DFT results

| formula | space group | method | magnetization M [Bohr magnetons per atom] |
|---|---|---|---|
| Ra2NiBr6 | P21/c | r2SCAN+U+rVV10 | 0.00 |
| Ba6Pt2AsI3 | C2/m | r2SCAN+rVV10 | 0.07 |
| monoclinic Cs2CrRhS4 | C2/c | r2SCAN+rVV10 | 0.00 |
| trigonal NaInNpBr6 | P-31c | r2SCAN+U | 0.00 |
| FeVMoO7 | P-1 | r2SCAN+U | 0.00 |
| triclinic Ce6RuBr10 | P-1 | r2SCAN+U | 0.00 |
| monoclinic FePt3Zn | C2/c | DFT-r2SCAN | 0.79 |
| trigonal K3AgCd2Cl9 | P-3m1 | r2SCAN+rVV10 | 0.00 |